HSE06 hybrid DFT predicts that a neutral missing In atom (v$_{In}$) (site 3 of 6) in In$_3$PAs$_2$ (P3m1) (48 atoms per supercell) (remark: doubtful) has a net spin moment of the cell of 1 μB.
r2SCAN meta-GGA predicts that a Ti-for-Cu substitution (Ti$_{Cu}$) in chalcopyrite InCuS$_2$ (25% Ti-doped) (remark: doubtful: the moment doesn't fit the electron count, so bands are partly filled on this k-mesh) has a net spin moment of the cell of 2.292 μB and a largest spin moment on one atom of 1.395 μB.
r2SCAN meta-GGA predicts that a P-for-Sn substitution (P$_{Sn}$) in antifluorite SnCa$_2$ (1 in every 8 substituted) (remark: doubtful: the moment doesn't fit the electron count, so bands are partly filled on this k-mesh) has a net spin moment of the cell of 0.778 μB and a largest spin moment on one atom of 0.020 μB.
AM05 gives a Pd-for-Al substitution (Pd$_{Al}$) in normal spinel Al$_2$MgO$_4$ (1 in every 16 substituted) a net spin moment of the cell of 0.998 μB and a largest spin moment on one atom of 0.536 μB.
r2SCAN+D4 gives a neutral missing Ag atom (v$_{Ag}$) in AgCs$_2$As (Cmcm) (32 atoms per supercell) a net spin moment of the cell of 1 μB and a largest spin moment on one atom of 0.223 μB.
DFT (PBEsol) gives Os substituting for Fe in K3NaFe2O8 (P-3m1) (1 in 4) (remark: doubtful: the moment doesn't fit the electron count, so bands are partly filled on this k-mesh) a net spin moment of the cell of 7.352 μB and a largest spin moment on one atom of 1.195 μB.
MVS gives a neutral Zn vacancy (site 2 of 3) in Mg3CdZn3O7 (Cm) (28-atom cell) a net spin moment of the cell of 1.989 μB and a largest spin moment on one atom of 0.424 μB.
r2SCAN meta-GGA predicts that a Zr-for-Ag substitution (Zr$_{Ag}$) in AgBC$_4$N$_4$ (P-43m) (1 in every 4 substituted) has a net spin moment of the cell of 1 μB and a largest spin moment on one atom of 0.325 μB.
HSE06 hybrid DFT predicts that Cu substituting for Mg in SrMg2N2 (P4mm) (25% Cu) has a net spin moment of the cell of 1 μB and a largest spin moment on one atom of 0.363 μB.
r2SCAN meta-GGA gives Sn substituting for Mn in MnNiF6 (R-3) (1 in 4) a net spin moment of the cell of 17 μB and a largest spin moment on one atom of 2.662 μB.
DFT-LDA gives a neutral missing F atom (v$_{F}$) in BiSF (P6$_3$mc) (24 atoms per supercell) (remark: doubtful) a net spin moment of the cell of 0.109 μB and a largest spin moment on one atom of 0.034 μB.
DFT (PBEsol) gives a neutral missing Cd atom (v$_{Cd}$) in CdLiCsO$_2$ (C2/m) (30 atoms per supercell) a net spin moment of the cell of 2 μB and a largest spin moment on one atom of 0.325 μB.
DFT (PBEsol) gives a neutral Zn vacancy (site 3 of 7) in Zn7S5Te2 (Cm) (28-atom cell) (remark: doubtful: it relaxed to a cell whose proportions differ from the given one's by over 8%) a net spin moment of the cell of 0.685 μB and a largest spin moment on one atom of 0.129 μB.
DFT (PBEsol) predicts that Bi substituting for Hf in Ca2HfO4 (Pbam) (1 in 4) (remark: doubtful) has a net spin moment of the cell of 0.500 μB and a largest spin moment on one atom of 0.094 μB.
r2SCAN meta-GGA predicts that a Zn-for-Sb substitution (Zn$_{Sb}$) in Rb$_3$SbF$_6$ (R3) (1 in every 4 substituted) has a net spin moment of the cell of 1 μB and a largest spin moment on one atom of 0.062 μB.
HSE06 hybrid DFT predicts that a Sb-for-Te substitution (Sb$_{Te}$) in AuRbTe (P6$_3$/mmc) (1 in every 8 substituted) (remark: doubtful) has a net spin moment of the cell of 0.000 μB and a largest spin moment on one atom of 0.000 μB.
r2SCAN meta-GGA gives a B-for-Si substitution (B$_{Si}$) in Ba$_3$SiO$_5$ (I4/mcm) (1 in every 8 substituted) a net spin moment of the cell of 1 μB and a largest spin moment on one atom of 0.079 μB.
PBEsol+SOC gives Ta substituting for Ca in orthorhombic CaZrO3 (Pnma) (25% Ta) (remark: doubtful: the moment doesn't fit the electron count, so bands are partly filled on this k-mesh) a net spin moment of the cell of 0.849 μB, a largest spin moment on one atom of 0.335 μB and a largest orbital moment on one atom, in size of 0.032 μB.
AM05 gives an In-for-Nb substitution (In$_{Nb}$) (3-fold site) in Nb$_4$Ba$_5$O$_{15}$ (P-3m1) (1 in every 4 substituted) a net spin moment of the cell of 2 μB and a largest spin moment on one atom of 0.609 μB.
r2SCAN+D3(BJ) gives a neutral missing Mg atom (v$_{Mg}$) in HgMgS$_2$ (I-42d) (40 atoms per supercell) a net spin moment of the cell of 1.914 μB and a largest spin moment on one atom of 0.222 μB.
DFT (PBEsol) predicts that a neutral Sb antisite on the Ga site (Sb$_{Ga}$) (site 5 of 8) in Ga$_8$PAs$_4$Sb$_3$ (Cm) (32 atoms per supercell) (remark: doubtful) has a net spin moment of the cell of 0.203 μB and a largest spin moment on one atom of 0.042 μB.
SCAN predicts that a neutral P vacancy (site 1 of 3) in InAl5P3Sb3 (P3m1) (48-atom cell) (remark: doubtful) has a net spin moment of the cell of 0.322 μB and a largest spin moment on one atom of 0.017 μB.
r2SCAN meta-GGA gives an Ag-for-Mg substitution (Ag$_{Mg}$) (site 3 of 4) in Zn$_3$Mg$_4$O$_7$ (R3m) (8.33% Ag-doped) a net spin moment of the cell of 1 μB and a largest spin moment on one atom of 0.416 μB.
rVV10 predicts that a neutral missing Mo atom (Va$_{Mo}$) (site 1 of 2) in VMo$_3$Te$_8$ (P-6m2) (36 atoms per supercell) (remark: doubtful: the moment doesn't fit the electron count, so bands are partly filled on this k-mesh) has a net spin moment of the cell of 2.558 μB and a largest spin moment on one atom of 1.012 μB.
vdW-DF-cx gives neutral O_i in Hf2IrO8W (Cmmm, No. 65) (supercell of 24 atoms) a net spin moment of the cell of 0.000 μB and a largest spin moment on one atom of 0.000 μB.
DFT (PBEsol) gives Cu substituting for Pd in ScPdNi2 (P4/mmm) (1 in 8) (remark: doubtful) a net spin moment of the cell of 2.674 μB.
PBEsol+D3 predicts that the neutral P self-interstitial (P$_{i}$) in AlGaInP$_3$ (P1) (24 atoms per supercell) (remark: doubtful) has a net spin moment of the cell of 0.333 μB and a largest spin moment on one atom of 0.048 μB.
DFT (PBEsol) predicts that Cl substituting for Se in Al2TeSe4 (I4/m) (1 in 16) has a net spin moment of the cell of 0.999 μB and a largest spin moment on one atom of 0.324 μB.
HSE06 hybrid DFT gives a Ga-for-Cd substitution (Ga$_{Cd}$) in CdPb$_5$S$_6$ (P-3m1) (1 in every 4 substituted) (remark: doubtful) a net spin moment of the cell of 0.500 μB and a largest spin moment on one atom of 0.155 μB.
r2SCAN+rVV10 predicts that a neutral missing O atom (v$_{O}$) in MnSrTeO$_6$ (P312) (27 atoms per supercell) has a net spin moment of the cell of 9 μB and a largest spin moment on one atom of 2.706 μB.
r2SCAN meta-GGA predicts that a Rh-for-Zn substitution (Rh$_{Zn}$) in spinel Ga$_2$ZnO$_4$ (25% Rh-doped) has a net spin moment of the cell of 3 μB and a largest spin moment on one atom of 2.011 μB.
r2SCAN+D3(BJ) predicts that Ge substituting for N in AgCNS (Pnnm) (1 in 8) has a net spin moment of the cell of 1 μB and a largest spin moment on one atom of 0.167 μB.